Compound, Case, Method, Remark, Shortest cell edge in the pseudocubic setting [Å], Intermediate pseudocubic lattice parameter [Å], Longest pseudocubic lattice constant [Å]
polar orthorhombic (Pca21) ZrO₂ with Ti on 12.5% of the cation sites, "clamped to the polar phase's (111) plane at -2% biaxial strain, in its own lowest orientation, one quasi-random Zr28Ti4O64 cell", GGA-PBEsol, not checked against measurements, 4.980, 4.998, 5.189
"P42/nmc-phase ZrO₂ whose cation sites are 12.5% Sc and whose O sites are 3.12% vacant, the vacancies compensating the dopant", "clamped to the polar phase's (001) plane at 0% biaxial strain, in its own lowest orientation, one quasi-random Zr28Sc4O62 cell", GGA-PBEsol, not checked against measurements, 5.053, 5.066, 5.218
"calcium-doped ZrO₂, antipolar orthorhombic phase (Pbca), 6.25% of cation sites doped, 3.12% of oxygen sites vacant as compensation", "clamped to the polar phase's (001) plane at 0% biaxial strain, in its own lowest orientation, one quasi-random Zr30Ca2O62 cell", r²SCAN, not checked against measurements, 5.101, 5.135, 5.239
antipolar orthorhombic (Pbca) HfO2 with Gd on 12.5% of the cation sites and compensating vacancies on 3.12% of the O sites, "clamped to the polar phase's (111) plane at -2% biaxial strain, in its own lowest orientation, one quasi-random Hf28Gd4O62 cell", LDA, not checked against measurements, 5.008, 5.046, 5.133
"(Y, W)-codoped t-HfO₂ (P42/nmc) with dopants on 6.25% and 3.12% of cation sites, respectively", "stress-free, one quasi-random Hf29Y2WO64 cell", r²SCAN, not checked against measurements, 5.081, 5.086, 5.223
Ce-doped antipolar orthorhombic Pbca HfO₂ with 12.5% of the cation sites occupied by Ce, "clamped to the polar phase's (111) plane at 0% biaxial strain, in its own lowest orientation, one quasi-random Hf28Ce4O64 cell", GGA-PBEsol, not checked against measurements, 5.064, 5.106, 5.256
"P42/nmc-phase ZrO₂ whose cation sites are 6.25% Tm and whose O sites are 1.56% vacant, the vacancies compensating the dopant", "stress-free, one quasi-random Zr30Tm2O63 cell", HSE, not checked against measurements, 5.089, 5.094, 5.179
polar Pca2₁ ZrO₂ containing Zn on 3.12% of cation sites together with compensating O-site vacancies on 1.56% of O sites, "clamped to the polar phase's (111) plane at -2% biaxial strain, in its own lowest orientation, one quasi-random Zr31ZnO63 cell", r²SCAN, not checked against measurements, 5.039, 5.077, 5.238
"P42/nmc-phase Hf₀.₅Zr₀.₅O₂ whose cation sites are 6.25% Pr and whose O sites are 1.56% vacant, the vacancies compensating the dopant", "stress-free, one quasi-random Hf15Zr15Pr2O63 cell", GGA-PBEsol, "not checked against measurements; the tetragonal cell is distorted, and is tetragonal only on average", 5.093, 5.102, 5.189
"(Sr, W)-codoped t-Hf₀.₅Zr₀.₅O₂ (P42/nmc) with dopants on 6.25% and 6.25% of cation sites, respectively", "stress-free, one quasi-random Hf14Zr14Sr2W2O64 cell", r2SCAN+rVV10, "not checked against measurements; the tetragonal cell is distorted, and is tetragonal only on average", 5.099, 5.102, 5.257
non-polar orthorhombic (Pbcn) HfO2 with La on 12.5% of the cation sites and compensating vacancies on 3.12% of the O sites, "clamped to the polar phase's (001) plane at -2% biaxial strain, in its own lowest orientation, one quasi-random Hf28La4O62 cell", r²SCAN, not checked against measurements, 5.005, 5.184, 5.693